Computed values

Calculations on the gas-phase oxygen transfer Rh(Me-amd)(CO)2 + N2O → RhO(Me-amd)(CO)2 + N2 (Me-amd: N,N'-dimethylacetamidinate) with ωB97X-D3(BJ) (remark: a species has a lower, rearranged form) yield a d(Rh–O) of the new bond in the first product of 1.78 Å, a BO_Mayer(Rh–O) of the new bond in product 1 of 1.49 and a Rh Hirshfeld charge (first product) of 0.43 e.